With r2SCAN with spin–orbit coupling, we obtain for FePd₃Pt₂ (P2₁/m) a m_orb(Fe) for M ∥ [0.47 0 1] of 0.076 μ_B and a m_orb(Fe) for M ∥ [1 0 −0.40] of 0.065 μ_B.

With r2SCAN, we obtain for 197Au Mössbauer spectroscopy of Cu₂Au₂Zn (C2/m) a quadrupole splitting ΔEQ of Au of -0.77 mm/s, a Vzz at the Au nucleus of -6.63 ×10²¹ V/m² and an EFG asymmetry (Au) of 0.78.

With r2SCAN with HSE06 band edges, we obtain for a Cl substitutional on O (Cl_O) in Lu₆WO₁₂ (R3̄) (18f site at (0.03, 0.18, 0.89), most favorable growth conditions for the defect) (remark: further charges may be stable) an E_form (EF at midgap) of 0.91 eV.

Calculations on Y₂Ir₄AlSn₃ (P4̄m2) with r2SCAN yield an elastic stiffness C44 of 13.8 GPa.

Calculations on ZnWN2 (P63/mmc) with r2SCAN with spin–orbit coupling (remark: The undoped crystal's own electrons and holes change the coefficient by 10 μV/K or more up to 10¹⁸ per cm³ at 600 K and up to 10¹⁹ at 900 K, and the second set's often at heavier doping and lower temperature too. Those values, of which some even have their sign reversed, hang on the gap, and on giving electrons and holes the same relaxation time. r2SCAN usually makes a gap too narrow. HSE06 gives these bands a gap of 0.95 eV) yield an intrinsic σ/τ along the a axis at 300 K of 0.00019 ×10¹⁸ per Ω m s.

Calculations on Ba₆PdAg (R3̄) with r2SCAN yield a spin polarisation P(EF) of -13 %.

With r2SCAN, we obtain for the 193Ir Mössbauer spectrum of Zr3RhIr2Zn3 (P-62m) a quadrupole splitting ΔEQ of Ir of 4.01 mm/s, a Vzz at the Ir nucleus of 26.0 ×10²¹ V/m² and an EFG asymmetry (Ir) of 0.00.

Calculations on 193Ir Mössbauer spectroscopy of AuIrTe₂ (R3̄m) with r2SCAN+rVV10 yield a quadrupole splitting ΔEQ of Ir of 2.52 mm/s, a Vzz at the Ir nucleus of 16.3 ×10²¹ V/m² and an EFG asymmetry (Ir) of 0.00.